First-principles data

crystal & space group & case & theory & result \\
\hline
W & No. 229 & randomly distributed In_W substitutional defects, 12.0 defects per 100 lattice sites & PBEsol & minimum interatomic distance r_min for In-In pairs 2.78 Å; d_min(In–W) 2.73 Å; minimum interatomic distance r_min for W-W pairs 2.54 Å \\
NiAl & No. 221 & randomly distributed In_Al substitutional defects, 6.1 defects per 100 lattice sites, i.e. 12% of the Al sublattice & PBEsol & minimum interatomic distance r_min for In-In pairs 2.90 Å; d_min(In–Al) 2.85 Å; d_min(In–Ni) 2.51 Å; minimum interatomic distance r_min for Al-Al pairs 2.78 Å; d_min(Al–Ni) 2.38 Å; minimum interatomic distance r_min for Ni-Ni pairs 2.63 Å \\